A neutral Pt-site vacancy in monoclinic Zn9Pt2Sc3 (C2/m) (28-atom cell) was studied in PBEsol, where its mean density of states in a window of roughly ±0.4 eV centred on EF equals 0.542 states/eV per atom.
Within rVV10, monoclinic PtNbS4 (P2/m) is found to have a mean density of states in a window of roughly ±0.4 eV centred on EF of 0.523 states/eV per atom.
Hf substituting for Ti (site 1 of 2) in orthorhombic MoTi2C3 (Pnma) (1 in 16) was studied in HSE06, where its mean density of states in a window of roughly ±0.4 eV centred on EF equals 0.241 states/eV per atom.
A neutral N-site vacancy in hexagonal InZnHf4N2 (P-6m2) (32-atom cell) was studied in LDA, where its mean density of states in a window of roughly ±0.4 eV centred on EF equals 0.453 states/eV per atom.
Within r²SCAN, a neutral Si-site vacancy (site 2 of 4) in rhombohedral Ge7Si4C3 (R3m) (42-atom cell) is found to have a mean density of states in a window of roughly ±0.4 eV centred on EF of 0.141 states/eV per atom.
A neutral Au-site vacancy (5-fold site) in triclinic In3Au8La3 (P-1) (28-atom cell) was studied in HSE06, where its mean density of states in a window of roughly ±0.4 eV centred on EF equals 0.451 states/eV per atom.
Ga substituting for Zn in tetragonal Ni2ZnSe4 (I41/amd) (1 in 4) was studied in HSE06, where its mean density of states in a window of roughly ±0.4 eV centred on EF equals 0.512 states/eV per atom.
Within BLYP, Se substituting for Te in rhombohedral BiLa2Te (R-3m) (1 in 7) is found to have a mean density of states in a window of roughly ±0.4 eV centred on EF of 0.531 states/eV per atom.
Sb substituting for As in tetragonal Pd5VAs (P4/mmm) (1 in 4) was studied in r²SCAN, where its mean density of states in a window of roughly ±0.4 eV centred on EF equals 0.512 states/eV per atom, its spin polarisation near the Fermi level equals 56.55 %, its net μ_spin per cell equals 8.528 μB and its largest local magnetic moment (spin contribution) equals 2.078 μB.
Within r²SCAN, Br substituting for Te (site 2 of 2) in orthorhombic Sc4GeTe3 (Cmmm) (1 in 12) is found to have a mean density of states in a window of roughly ±0.4 eV centred on EF of 0.514 states/eV per atom.
Within TM, Ga substituting for Al in cubic AlCuNiZr (F-43m) (1 in 8) is found to have a mean density of states in a window of roughly ±0.4 eV centred on EF of 0.466 states/eV per atom.
Within r2SCAN+SOC, Au substituting for Rh (site 4 of 4) in trigonal Pt4Rh7Ru (P-3m1) (14.3% Au) is found to have a mean density of states in a window of roughly ±0.4 eV centred on EF of 1.291 states/eV per atom.